First-principles data

## ZrF₄ + CH₃ → ZrF₃ + CH₃F (abstraction, gas phase)
r²SCAN-D4//ωB97X-D3(BJ) results
remark: the same calculation in ωB97M-V missed its lab check on transition metals' reaction enthalpies
ΔH_rxn at 298 K: 206.3 kJ/mol

## clean Mo(110) surface, (benzene)(1,3-cyclohexadiene)ruthenium adsorbed, 1.12 nm² cell
r²SCAN+rVV10 results
remark: crowded by its periodic images; the adsorbed molecule has a nearly broken bond
shortest adsorbate–surface Ru–Mo distance (Ru of the adsorbate, Mo of the surface): 2.45 angstrom
shortest adsorbate–surface C–Mo distance (C of the adsorbate, Mo of the surface): 2.17 angstrom
largest Ru-C bond stretch on adsorption: 68 %
Bader charge of the adsorbate: -1.86 e

## non-crystalline SiO₂ with 4.1 surface OH groups per square nanometer, reaction [C4H11O2Si]* + Ru(tmm)(CO)3 → [C4H11O2Si]Ru(tmm)(CO)2* + CO (Ru(tmm)(CO)3 = tricarbonyl(trimethylenemethane)ruthenium) at a full inhibitor layer of butyltrihydroxysilane (bound by Si(nBu)(OH)3 + H* → SiC4H11O2* + H2O; 2.8 per nm²), less one molecule per cell,, 1.45 nm² cell
optB88-vdW//r²SCAN+rVV10 results
remark: not checked against measurements; one patch of a glass that a learned potential made; the slab has a lower form
energy of the adsorbed products relative to the separated reactants: 0.53 eV
energy of the separated products relative to the separated reactants: 0.77 eV

## TiN (titanium nitride) in Fm3̄m, free-standing 0.64 nm thick (100) film, 3 atomic layers, with 5.6 N atoms/nm² adsorbed in an ordered layer on the top face, 300 K, current along [001]
RPBE on rescaled r²SCAN geometries results
remark: not checked against measurements
Sharvin conductance per unit width with E_F shifted by -0.2 eV: 5.62 G₀/nm
Sharvin conductance per unit width with E_F shifted by -0.1 eV: 6.59 G₀/nm
Sharvin conductance per unit width with E_F shifted by +0.1 eV: 6.80 G₀/nm
Sharvin conductance per unit width with E_F shifted by +0.2 eV: 7.65 G₀/nm

## OH/H-terminated Si(100)-(2×1) (one of each per dimer, all OH on the same side of the dimer row), band of the wag of CH2 bonded to C and N (mixed with the umbrella of CH3 bonded to C; 3 modes per cell) at the reacting site after the step O-H* + Hf(NEtMe)4 → O-Hf(NEtMe)3* + HNEtMe, 1.2 nm² cell
r²SCAN+rVV10 results
remark: the product may have lower forms
assigned motion's contribution to the vibrational band: 57 %

## CH₃CH(CH₃)NCHCH* dissociation into CH₃CH(CH₃)N* and C₂H₂* on the Ni/Si-terminated NiSi(111) surface
r²SCAN+rVV10//rev-vdW-DF2 results
remark: the same calculation in rev-vdW-DF2 missed its lab check; the surface itself rearranges
forward activation barrier from the adsorbed reactant: 1.41 eV

## monoclinic (P21/c) ZrO2 with Sm on 12.5% of the cation sites and compensating vacancies on 3.12% of the O sites, stress-free, one quasi-random Zr28Sm4O62 cell
DFT-PBEsol results
remark: not checked against measurements; 4f levels left out
calculated E_g (counting any defect levels): 3.55 eV

## acetylacetonate (acac) adlayer on Ru(101̄5), 1.69 nm² cell, acac: acetylacetonate
optB88-vdW//rev-vdW-DF2 results
remark: not checked against measurements; a forced packing, past saturation
average formation energy per adsorbate at a coverage of 4.7 nm⁻², relative to gas-phase CH₄, H₂O and H₂: 4.21 eV

## cleavage of the Si–O bond by aqueous HF₂⁻ in the Si(OSiH₃)₃-OSiH₃ cluster model of SiO₂, 3 further explicit waters, etchant at 1 mol/L, associative path
ωB97M-V/C-PCM//B3LYP-D4 results
remark: this method missed its lab check; the vibrations don't confirm a saddle
relative Gibbs energy of TS2 (hydrogen transfer, 25 °C, separated reactants as zero): 50.7 kJ/mol

## amorphous Cu80P20, melt-quenched
DFT-PBEsol results
remark: a learned potential made the glass
volumetric mass density: 7.76 g/cm³

## amorphous Si₄₆N₃₂C₂₆H₂₈ (SiCN:H, [H] = 21 at.%), reaction Si-C + H2O → Si-OH + H-C of one molecule with one Si-C bond, at one 2.08 Å bond picked as typical, with the attacked Si bonded to 1 H, 1 N and 2 C, and the leaving C to 1 H and 3 Si at angles of 93°, 120° and 138° to the bond
r²SCAN+rVV10 results
remark: the glass is a bond-switching model; other bonds change too; this glass's gap and easiest reactions may be those of defects
zero-point vibrational energy correction to the reaction energy (isolated molecule and bare glass as reactants): 0.16 eV

## hydroxylated cubic bixbyite In₂O₃(111) with 3.4 bridging OH groups per nm², reaction O-H* + Ti(OiPr)4 → O-Ti(OiPr)3* + iPrOH (first ligand exchange), 1.78 nm² cell
r²SCAN+rVV10 results
net Bader charge of the reacting H atom at the saddle point: 0.61 e
net Bader charge of the reacting Ti atom at the saddle point: 2.28 e

## short-circuited NbN(001)/Hf₀.₅Zr₀.₅O₂(001)/NbN(001) heterostructure with Hf₀.₅Zr₀.₅O₂ in the polar orthorhombic phase (Pca2_1), 8 cation planes thick, ordered alloy, rock-salt NbN strained to fit the film, abrupt single-domain model, polarization counted from cubic fluorite
TASK on r²SCAN+rVV10 geometries results
remark: the same calculation in r2SCAN+rVV10 missed its lab check; the electrode is strained by up to 6.6%; includes any change in the interface's bonding
electron barrier change ΔΦ_n upon polarization switching (away from the electrode minus toward it): 0.89 eV

## hydrolysis of the Si–O bond in the SiO₂ cluster model Si(OSiH₃)(OH)₂-OSiH₃ by H2O in aqueous solution, 3 further explicit waters, in pure water, associative path
ωB97M-V/C-PCM//B3LYP-D4 results
remark: this method missed its lab check; the change with temperature is unreliable
log10 of the pseudo-first-order Eyring rate constant per bond in s⁻¹ at 80 °C in pure water: -3.0
log10 of the pseudo-first-order Eyring rate constant per bond in s⁻¹ at 160 °C in pure water: -2.0

## gas-phase reaction BF3(OH2) → BF3 + H2O
CCSD(T)//PBE0-D3(BJ) results
bond dissociation enthalpy (BDE) at 298 K: 29.4 kJ/mol

## ZnInGaO₄ (indium gallium zinc oxide) in R3m, iron interstitial defect (Feᵢ), ordered model, charge +3, 5 unpaired electrons, no free-carrier scattering, averaged over directions
PBEsol (partly with r²SCAN force constants) + T-matrix and Boltzmann transport results
remark: the same calculation in r2SCAN missed its lab check on dopants that give free carriers; the defect's scattering is probably a little low; leaves out scattering by the defect's spin or reorientation; the real, disordered material conducts heat much less well
lattice thermal conductivity at 300 K for a defect concentration of 1 × 10¹⁷ cm⁻³: 23.2 W m⁻¹ K⁻¹
phononic thermal conductivity at 300 K with 1 × 10¹⁸ defects per cubic centimeter: 23.0 W m⁻¹ K⁻¹
κ_L at 300 K with 1 × 10¹⁹ defects/cm³: 21.3 W m⁻¹ K⁻¹
lattice thermal conductivity at 300 K for a defect concentration of 1 × 10²⁰ cm⁻³: 15.0 W m⁻¹ K⁻¹
κ_ph (T = 300 K, n_def = 1 × 10²¹ cm⁻³): 7.49 W m⁻¹ K⁻¹

## (1̄11) facet of monoclinic HfO₂ hydroxylated to 2.3 terminal and 2.3 bridging OH sites per nm², gain peak (mostly the C-C stretch of CH bonded to two C) in the infrared difference spectrum (after less before, reacting groups only, field normal to the surface, 20 cm-1 line width) of the step OH* + aniline → NHPh* + H2O, 1.3 nm² cell
r²SCAN+rVV10 results
remark: not checked against measurements; the product may have lower forms
integrated absorption intensity A gained per cell, as for one IR line of equal height: 21 km/mol

## H-covered Si(001)-2×1, with one Ge atom just under the site, reaction Si3H8(g) + H* → SiH3* + Si2H6(g) (exchange with a surface group; the molecule's Si atom gives one of its own H atoms to the leaving group, and takes the surface's) at a surface Si atom, 2.36 nm² cell
HSE06-D3(BJ)//r²SCAN+rVV10 results
remark: not checked against measurements
E_ads of the unreacted molecule (negative = bound): -0.66 eV
overall reaction energy, from separated reactants to separated products: -0.32 eV
energy of the adsorbed products relative to the separated reactants, before desorption: -0.77 eV
desorption energy of the volatile product: 0.45 eV

## gaseous n-C3F7OCH3, name: heptafluoropropyl methyl ether
PBE0-D3(BJ)//ωB97X-D3(BJ) results
ionisation energy (vertical): 11.96 eV

## AlAs (aluminum arsenide) in F4̄3m, in tension along [110], other stresses relaxed
DFT-r2SCAN results
transverse strain perpendicular to the loading direction and to [001] at 28.1% tensile strain: 0.2 %
transverse strain perpendicular to the loading direction and to [001] at 28.7% tensile strain: 0.1 %
transverse strain perpendicular to the loading direction and to [001] at 29.4% tensile strain: 0.0 %
transverse strain perpendicular to the loading direction and to [001] at 30% tensile strain: -0.1 %
transverse strain perpendicular to the loading direction and to [001] at 31.2% tensile strain: -0.3 %

## Al(CH3CH(CH2)CH3)Cl adsorbed on Al-terminated θ-CuAl2(001)
rev-vdW-DF2 results
remark: this method missed its lab check
formation energy taking Al(s), CH₄(g), HCl(g) and H₂(g) as the reference states: 0.32 eV

## isolated Tc⁰–Te⁰ atom pair, lowest electronic state found, spin-unrestricted
scalar-relativistic r²SCAN results
⟨S²⟩ value at R = 0.35 Å: 0.76
⟨S²⟩ value at R = 0.4 Å: 3.77
⟨S²⟩ value at R = 0.45 Å: 3.76
⟨S²⟩ value at R = 0.5 Å: 8.76
⟨S²⟩ value at R = 0.6 Å: 3.76
⟨S²⟩ value at R = 0.7 Å: 0.76

## Ta (tantalum) in Im3̄m, step along [1-11] on the (110) surface, unreconstructed, one layer high, from the vicinal (3 2 -1) surface with terraces 6.7 Å wide, for the Ta atom with 12 neighbours within 3.41 Å
DFT-PBEsol results
outward relaxation perpendicular to the vicinal surface relative to the bulk-terminated position: 0.03 angstrom
mean bond strain with respect to the bulk crystal: -0.2 %
occupied d-band center relative to the Fermi level: -1.67 eV

## the MnP-type NiSi(010) / 7 atomic planes of N-terminated rock-salt TiN(111) / bcc Mo(110) junction, listed from the bottom up, matched at 5:19:20 surface cells, strained by up to 3%, close-packed rows parallel
DFT-r2SCAN results
remark: this method missed its lab check; an idealized interface; a lower structure may exist
work of adhesion (between the lower NiSi and the TiN): 2.55 J/m²
W_adh (TiN/upper Mo): 4.80 J m⁻²

## an isolated pair of neutral S and Ni atoms, lowest electronic state found, classical scattering by the repulsive part of the potential, by centre-of-mass energy
scalar-relativistic CCSD(T) results
remark: not checked against measurements
momentum-transfer cross section at 100 eV: 2.85 Å²

## K at an Ta site in a-Ru₅₀Ta₅₀, mean over sites
DFT-r2SCAN results
remark: not checked against measurements; a learned potential made the glass; only 2 sites gave a value
ΔE_sub, reference: bulk K, bulk Ta: 5.24 eV

## H-covered 4H-SiC(0001) with bilayer steps, apart from the reacting sites, reaction SiH4(g) → SiH3* + H* (dissociative adsorption; SiH3 goes to the C atom and H to the Si atom) at an atom of a step's edge and the lower terrace's nearest (bare C and bare Si), 2.62 nm² cell
RPBE//r²SCAN+rVV10 results
remark: not checked against measurements
E_ads of the unreacted molecule (negative = bound): 0.13 eV
overall reaction energy, from the separated reactants to the product: -2.48 eV

## alpha-Al2O3 in R-3c, Fe on Al's site, charge -1, spin 2, about C1 symmetry, nucleus: O with 3 Al at 1.82 to 1.94 Å and 1 Fe at 1.95 Å, 1.95 Å from the atom with the most spin
DD-PBE0 on HSE06 geometries results
Fermi contact hyperfine coupling a_iso of ¹⁷O: -9.27 MHz
oxygen-17 anisotropic hyperfine constant b, defined by A∥ = a + 2b: -1.66 MHz
quadrupolar coupling constant χ of oxygen-17: 2.08 MHz
spin density integrated over the atom's Voronoi cell: 0.070 electrons

## C in place of one Si atom 3.0 Å below the Co/Si-terminated CoSi(100) surface, C relaxes off the site
RPBE on rescaled rev-vdW-DF2 geometries results
remark: the same calculation in rev-vdW-DF2 missed its lab check on pure metals
energy change on moving the impurity to this site from an equivalent site 4.4 Å below the surface: -0.12 eV

## (100) slab in vacuum with 6 cation layers cleaved from bulk rock-salt GaN (space group Fm-3m), bare
r²SCAN+rVV10 results
remark: the same calculation in HSE06 missed its lab check; the k-mesh can miss a band edge
ionisation energy from the bulk band edge (mean of both faces): 4.88 eV

## a 4-atom Al cluster on bare β-Si3N4(0001), lowest heaped or upright form
r²SCAN+rVV10 results
remark: the surface is metastable, as it has a lower form
shortest Al-Al internuclear distance in the cluster: 2.45 angstrom
shortest distance to a surface N atom: 1.82 angstrom
Σm_Hirshfeld over the cluster atoms (spin only): 0.0 μB
adhesion energy relative to the free cluster frozen in its supported geometry (positive = bound): 11.40 eV

## a-Ga-Zn-O (cation ratio Ga:Zn = 1:2), H atom (neighbours Zn at 1.73 Å (which has 4 O), Zn at 1.92 Å (4 O); nearest O at 2.49 and 2.51 Å) with the most spin in its sphere at interstitial H (charge 0; as H on metal; nearest metals Zn at 1.7 Å, Zn at 1.9 Å, Zn at 2.9 Å, Zn at 3.0 Å and Ga at 3.1 Å)
LAK on r²SCAN geometries results
remark: a learned potential made the glass; this form is never the stable one in HSE06
A_iso(¹H): 651 MHz
principal ¹H hyperfine coupling constant of least magnitude: 650 MHz
second-strongest principal hyperfine coupling to the hydrogen-1 nucleus: 651 MHz
¹H HFCC (largest-magnitude principal component): 652 MHz